Computed values

formula, system, method, remark, length of the shortest molybdenum–oxygen bond [Å], maximum Mo–O bond length [Å], internuclear distance of the molybdenum-chlorine bond [Å], Mo(adsorbate)-O(surface) bond distance [Å], Δz above the uppermost heavy atom of the adsorbate-free surface [Å]
"hydroxylated wurtzite ZnO(101̄0) (OH_t 3.0 nm⁻², OH_br 3.0 nm⁻², H₂O 3.0 nm⁻²)", "Mo atom (in ClMoO2; bonded to 2 O and Cl, and to O of the surface) of reacted MoO2Cl2 (split into ClHMoO3 (with OH from the slab, with no bond to the surface) and Cl (on Zn)), surface coverage 0.75 nm⁻²", r2SCAN+rVV10, other products may be lower, 1.68, 1.71, 2.27, 1.83, 2.2